Calculations on SrCaHfPbO₆ (F4̄3m) with revTPSS (remark: doubtful) yield a hole effective mass mh* harmonically averaged over directions of 1.215 m_e. Calculations on MgCdSn₂O₆ (magnesium cadmium tin oxide) (R3) (+4.5% strain along [0001], no Poisson relaxation) with r²SCAN yield a hole effective mass mh* harmonically averaged over directions of 2.261 m_e, a strain energy of 13.91 meV atom⁻¹ and a σ (uniaxial, tension positive) of 8.374 GPa. With r²SCAN+D3(BJ)-ATM, we obtain for In2O3 (Pbca) (remark: doubtful) a hole effective mass mh* harmonically averaged over directions of 2.155 m_e. With DFT-LDA, we obtain for RbInS₂ (rubidium indium sulfide) (I4̄2d) (at a pressure of 1.5 GPa) a hole effective mass mh* harmonically averaged over directions of 0.589 m_e. Calculations on Ca₂TiSnO₆ (calcium titanium tin oxide) (P4/mmm) with WC (remark: doubtful) yield a hole effective mass mh* harmonically averaged over directions of 1.162 m_e. Calculations on HfZr2TiO8 (P2) (+2.25% shear strain between [010] and [001]) with GGA-PBEsol (remark: doubtful) yield a hole effective mass mh* harmonically averaged over directions of 2.887 m_e. With GGA-PBE, we obtain for Y₃CdAlS₇ (yttrium cadmium aluminum sulfide) (P6₃) (biaxial ε∥ = -0.75%, (0001) plane) (remark: doubtful) a hole effective mass mh* harmonically averaged over directions of 0.850 m_e. With GFN1-xTB (tight binding), we obtain for W4SSe6Te (Cm) (-1.5% biaxial strain in the (100) plane) (remark: doubtful) a hole effective mass mh* harmonically averaged over directions of 1.130 m_e. Calculations on NaNbO3 (Amm2) (-2% uniaxial strain along [010]) with GGA-PBE (remark: doubtful) yield a hole effective mass mh* harmonically averaged over directions of 1.605 m_e. With RPBE+SOC, we obtain for InGaAlP3 (P3m1) a hole effective mass mh* harmonically averaged over directions of 0.266 m_e. Calculations on Cu₂InGaO₄ (copper indium gallium oxide) (P2/m) (-1% [100] uniaxial strain) with DFT-LDA (remark: doubtful) yield a hole effective mass mh* harmonically averaged over directions of 1.035 m_e. With GGA-PBE, we obtain for alpha-quartz SiO₂ (biaxial ε∥ = -2.4%, (0001) plane) (remark: doubtful) a hole effective mass mh* harmonically averaged over directions of 3.480 m_e. Calculations on InGaS2 (P63mc) with DFT-LDA yield a hole effective mass mh* harmonically averaged over directions of 0.264 m_e, a modulus of rigidity (Hill average) of 22.46 GPa, a Hill Young's modulus EH of 57.03 GPa, a C11 of 96.06 GPa and a C12 of 31.01 GPa. With mBJ, we obtain for BaSrPb₂O₆ (barium strontium lead oxide) (Pmma) (ordered, space group Pmma, 67% unlike pairs) (remark: doubtful) a hole effective mass mh* harmonically averaged over directions of 0.767 m_e. Calculations on SnC (tin carbide) (P3m1) with GGA-PBE yield a hole effective mass mh* harmonically averaged over directions of 0.180 m_e. With GGA-PBEsol, we obtain for Na₆SbAsO₈ (P23) a hole effective mass mh* harmonically averaged over directions of 3.979 m_e. Calculations on LaScO₃ (lanthanum scandium oxide) (P3m1) with DFT-LDA yield a hole effective mass mh* harmonically averaged over directions of 1.896 m_e. With GGA-PBE, we obtain for K4AgAuSbAs (Cm) (+1.5% biaxial strain in the (001) plane) a hole effective mass mh* harmonically averaged over directions of 1.452 m_e. Calculations on B2NP (P-6m2) with rev-vdW-DF2 yield a hole effective mass mh* harmonically averaged over directions of 0.122 m_e, a modulus of rigidity (Hill average) of 45.31 GPa, a Hill Young's modulus EH of 116.9 GPa, a C11 of 439.1 GPa and a C12 of 228.7 GPa. With r²SCAN+rVV10, we obtain for Ti₂SiGeN₄O₂ (P1) (biaxial ε∥ = -1%, (001) plane) a hole effective mass mh* harmonically averaged over directions of 1.694 m_e. Calculations on MgTiO₃ (magnesium titanium oxide) (R3̄c) with GGA-PBEsol yield a hole effective mass mh* harmonically averaged over directions of 0.637 m_e. With r²SCAN+rVV10, we obtain for Al4N3P (P-6m2) a hole effective mass mh* harmonically averaged over directions of 0.203 m_e. With GGA-PBEsol, we obtain for SiGe (R-3m) (-0.75% biaxial strain in the (0001) plane) (remark: doubtful: the gap is so narrow that the bands may be inverted) a hole effective mass mh* harmonically averaged over directions of 0.108 m_e. Calculations on beta-Ge₃N₄ (P6₃/m) with rSCAN (remark: doubtful) yield a hole effective mass mh* harmonically averaged over directions of 5.999 m_e.